* PbTe3 [I4/mmm]: r2SCAN+rVV10 volume-normalized absorption cross section of a small nanosphere in water (400–700 nm) 9.0 μm²/μm³, volume-normalized absorption cross section of a small nanosphere in water (700–1350 nm) 5.2 μm²/μm³
* YNi$_{4}$Zn$_{8}$ [I4/mmm]: r2SCAN volume-normalized absorption cross section of a small nanosphere in water (400–700 nm) 16 μm²/μm³, volume-normalized absorption cross section of a small nanosphere in water (700–1350 nm) 5.3 μm²/μm³
* SrSn$_{4}$Se$_{8}$ [R$\bar{3}$m]: r2SCAN+rVV10 volume-normalized absorption cross section of a small nanosphere in water (400–700 nm) 5.3 μm²/μm³, volume-normalized absorption cross section of a small nanosphere in water (700–1350 nm) 4.1 μm²/μm³
* La$_{2}$AuSe [Cmcm]: r2SCAN+rVV10 volume-normalized absorption cross section of a small nanosphere in water (400–700 nm) 32 μm²/μm³, volume-normalized absorption cross section of a small nanosphere in water (700–1350 nm) 7.6 μm²/μm³
* ScTi2Pt9 [P4/mmm]: r2SCAN volume-normalized absorption cross section of a small nanosphere in water (400–700 nm) 6.6 μm²/μm³, volume-normalized absorption cross section of a small nanosphere in water (700–1350 nm) 2.6 μm²/μm³
* Sr2Au4ZnSn3 [P-4m2]: r2SCAN volume-normalized absorption cross section of a small nanosphere in water (400–700 nm) 22 μm²/μm³, volume-normalized absorption cross section of a small nanosphere in water (700–1350 nm) 6.0 μm²/μm³
* Cu2Au5Al [Pbam]: r2SCAN volume-normalized absorption cross section of a small nanosphere in water (400–700 nm) 25 μm²/μm³, volume-normalized absorption cross section of a small nanosphere in water (700–1350 nm) 1.7 μm²/μm³
* Ca$_{3}$Ni$_{4}$Ge$_{4}$ [Immm]: r2SCAN volume-normalized absorption cross section of a small nanosphere in water (400–700 nm) 28 μm²/μm³, volume-normalized absorption cross section of a small nanosphere in water (700–1350 nm) 7.2 μm²/μm³
* Mg$_{5}$InGa$_{6}$ [Immm]: r2SCAN volume-normalized absorption cross section of a small nanosphere in water (400–700 nm) 6.2 μm²/μm³, volume-normalized absorption cross section of a small nanosphere in water (700–1350 nm) 1.8 μm²/μm³
* Hf$_{2}$CoIr [Fm$\bar{3}$m]: r2SCAN volume-normalized absorption cross section of a small nanosphere in water (400–700 nm) 12 μm²/μm³, volume-normalized absorption cross section of a small nanosphere in water (700–1350 nm) 5.4 μm²/μm³
* Y$_{4}$AgSe$_{2}$S [P2/m]: r2SCAN volume-normalized absorption cross section of a small nanosphere in water (400–700 nm) 30 μm²/μm³, volume-normalized absorption cross section of a small nanosphere in water (700–1350 nm) 9.5 μm²/μm³
* La$_{2}$PdGa$_{3}$Ge$_{4}$ [P$\bar{4}$m2]: r2SCAN volume-normalized absorption cross section of a small nanosphere in water (400–700 nm) 13 μm²/μm³, volume-normalized absorption cross section of a small nanosphere in water (700–1350 nm) 4.1 μm²/μm³